Simulation summary

PET-OMAD-S (machine-learned potential) run on Cs1 Sc1 Te2 (Ama2) finished: lowest q = 0 optical phonon frequency ν_opt (minus sign if imaginary) = 20.90 cm⁻¹
MACE-MPA-0 (machine-learned potential) run on MgSc2N (P63/mmc) finished: lowest q = 0 optical phonon frequency ν_opt (minus sign if imaginary) = 27.86 cm⁻¹
MACE-MPA-0 (machine-learned potential) run on HfCdGa2 (P4/mmm) finished: lowest q = 0 optical phonon frequency ν_opt (minus sign if imaginary) = 99.13 cm⁻¹
SevenNet-l3i5 (machine-learned potential) run on Li4 O4 Ru1 (I4/m) finished: lowest q = 0 optical phonon frequency ν_opt (minus sign if imaginary) = 171.1 cm⁻¹
PET-OMAD-S (machine-learned potential) run on Ba1 Ge1 Li2 S4 (I-42m) finished: lowest q = 0 optical phonon frequency ν_opt (minus sign if imaginary) = 88.34 cm⁻¹
PBEsol run on Fe7 Ti2 (Fmmm) finished: lowest q = 0 optical phonon frequency ν_opt (minus sign if imaginary) = 120.4 cm⁻¹
SevenNet-l3i5 (machine-learned potential) run on Co1 Sb1 Ta5 V1 (Pmm2) finished: lowest q = 0 optical phonon frequency ν_opt (minus sign if imaginary) = 71.04 cm⁻¹
PET-OMat-S (machine-learned potential) run on Hf1 Mo8 (I4/mmm) finished: lowest q = 0 optical phonon frequency ν_opt (minus sign if imaginary) = 116.1 cm⁻¹
SevenNet-0 (machine-learned potential) run on Cd3 Ir1 Ta4 (Pmmm) (remark: doubtful: it relaxed to a cell whose proportions differ from the given one's by over 8%) finished: lowest q = 0 optical phonon frequency ν_opt (minus sign if imaginary) = -39.43 cm⁻¹
PET-MAD-S 1.6 (machine-learned potential) run on Ba1 Be2 F8 Na2 (R-3m) finished: lowest q = 0 optical phonon frequency ν_opt (minus sign if imaginary) = -136.2 cm⁻¹
PET-OMAD-S (machine-learned potential) run on As1 Cd2 Cl1 (R3m) finished: lowest q = 0 optical phonon frequency ν_opt (minus sign if imaginary) = 23.98 cm⁻¹
HISS run on Ag1 Al2 Li1 Se4 (I-4) finished: lowest q = 0 optical phonon frequency ν_opt (minus sign if imaginary) = 54.04 cm⁻¹
PET-OMat-S (machine-learned potential) run on UBC (Cmcm), +0.8% biaxial strain in the (001) plane finished: lowest q = 0 optical phonon frequency ν_opt (minus sign if imaginary) = 117.1 cm⁻¹
EAM (force field) run on Al2 Co4 Ni1 Pt1 (Cmmm) finished: lowest q = 0 optical phonon frequency ν_opt (minus sign if imaginary) = 80.03 cm⁻¹
PET-MAD-S 1.6 (machine-learned potential) run on In6BP2Sb5 (R3m) finished: lowest q = 0 optical phonon frequency ν_opt (minus sign if imaginary) = -117.2 cm⁻¹
PET-OMat-S (machine-learned potential) run on As1 Ca1 Cu2 Sb1 (P3m1) finished: lowest q = 0 optical phonon frequency ν_opt (minus sign if imaginary) = 61.69 cm⁻¹